Calculated properties

compound & space group & theory & result \\
\hline
Au4Sn & C2/m & r²SCAN & ε$_2$ at 3 eV excluding the intraband (Drude) term 8.4; ε$_2$ at 5 eV excluding the intraband (Drude) term 5.1 \\
Li4Be3(AsO4)3Cl & P-43n & r²SCAN & electron occupation of the 3p subshell per chlorine atom 5.7; occupied Cl 3p band center relative to the valence band maximum -0.17 eV \\
Cu3NbSe3S & R3m & r²SCAN & average electron effective mass 1.20 m0 \\
orthorhombic RbSi$_3$As$_3$ & Pbam & r²SCAN+rVV10 & shortest Si–As bond length 2.33 Å; shortest Si–Si bond length 2.33 Å; shortest Rb–As bond length 3.53 Å \\
tetragonal Ta$_2$CN & P4/mmm & r²SCAN & Fermi-level density of states 0.36 per eV per atom \\
trigonal CoAl$_2$O$_4$ & P3m1 & r²SCAN+U & mean Co Bader volume 10.3 Å^3; mean Al Bader volume 3.2 Å^3; mean O Bader volume 12.5 Å^3 \\
monoclinic Co$_2$GeTa$_4$Se$_{12}$ & C2/m & r²SCAN+rVV10 & electric field gradient V$_{zz}$ at Co -4.69 ×10²¹ V/m²; Co quadrupolar asymmetry parameter η$_Q$ 0.59; abs(C$_Q$) for Co 47.6 MHz; highest zero-field quadrupole resonance frequency of the Co nuclei 9.82 MHz; electric field gradient V$_{zz}$ at Ge -2.60 ×10²¹ V/m²; Ge quadrupolar asymmetry parameter η$_Q$ 0.65 \\
K2CrSnBr6 & P21/c & r²SCAN+U+rVV10 & V/N 31 A^3/atom \\
orthorhombic V$_2$CoIr$_5$ & Pbam & r²SCAN & magnitude of the Co spin magnetic moment with spin-orbit coupling 1.29 μ_B \\
Y2Mg3Rh2 & C2/m & r²SCAN & ΔE$_f$ -0.5 eV atom⁻¹ \\
LiGaHfBr6 & P-31c & r²SCAN + SOC & SOC-induced valence-band spin splitting 0.00 meV; linear-in-k valence-band spin-splitting parameter 0.00 eV Å; conduction-band spin splitting Δ$_c$ 0.00 meV; coefficient α of the linear-in-k spin splitting in the conduction band 0.00 eV Å \\
tetragonal Ho$_2$Ni$_2$Sn & P4/mbm & r²SCAN & electron occupation of the 5p subshell per tin atom 3.0; centre of gravity of the occupied Sn 5p states with respect to the Fermi energy -2.85 eV \\